First-principles data

Within HSE06, ekanite (Ca₂ThSi₈O₂₀) is found to have a theoretical Eg (direct) of 6.79 eV, a theoretical E_gap with SO coupling of 6.78 eV and a theoretical direct band gap with SOC of 6.78 eV.
ZrZn₅ [Cmmm] was studied in r2SCAN (remark: metallic, and in good metals electrons carry most of the heat), where its Pugh's ratio B/G equals 1.90, its longitudinal speed of sound equals 4.83 km/s, its transverse wave speed cT equals 2.69 km/s, its average sound velocity equals 2.99 km/s, its characteristic Debye temperature Θ equals 356 K and its glass limit of κ_lat equals 0.91 W m⁻¹ K⁻¹.
Ag₃SiSe₄ [Pmn2₁] was studied in r²SCAN+rVV10, where its plasma frequency ωp equals 1.49 eV, its Fermi velocity vF (rms) equals 1.84 ×10⁵ m/s, its λ × ρ0 equals 43.0 ×10⁻¹⁶ Ω m², its minimum plasma energy ħω_p equals 0.87 eV, its largest intraband plasma frequency equals 1.96 eV and its best-axis ρλ equals 25.3 ×10⁻¹⁶ Ω m².
Within r²SCAN+U, Sr₄LaMn₅O₁₅ [C2/m] is found to have a C11 of 350 GPa, a C12 of 106 GPa, a C13 of 104 GPa, a C22 of 340 GPa, a C23 of 93.8 GPa and a C33 of 346 GPa.